Simulation summary

r²SCAN predicts that ZnPd$_2$MgLa in I$\bar{4}$m2, #119 has a nearest-neighbour Mg–Pd distance of 2.64 angstrom, a nearest-neighbour Pd–Zn distance of 2.64 angstrom and a nearest-neighbour La–Pd distance of 3.19 angstrom.
r²SCAN predicts that DyAsO in Imm2 has a cell volume per atom of 18.3 A^3/atom.